crystal; symmetry; functional; hole mass (harmonic mean over directions) [m_e]
Ga3P2As; P3m1, trigonal; rSCAN; 0.189